DFT results

With optB86b-vdW, we obtain for ordered In0.5Ga1.5NAs (R3m, No. 160) a density of states within about 0.2 eV of the Fermi level of 0.214 states/eV per atom. Calculations on MgHg3RhNi (C2/m, No. 12) (pressure: 12 GPa) with DFT-PBEsol yield a density of states within about 0.2 eV of the Fermi level of 0.405 states/eV per atom. Calculations on TaZrVN3 (P-6, No. 174) with DFT-PBEsol yield a density of states within about 0.2 eV of the Fermi level of 0.386 states/eV per atom, a shear modulus (Hill average) of 153.4 GPa, a Young's modulus (Hill average) of 388.5 GPa, an elastic constant C11 of 477.5 GPa, an elastic constant C12 of 199.5 GPa and an elastic constant C13 of 134.6 GPa. With OFR2, we obtain for Cu3Pt (Pm-3m) a density of states within about 0.2 eV of the Fermi level of 0.468 states/eV per atom.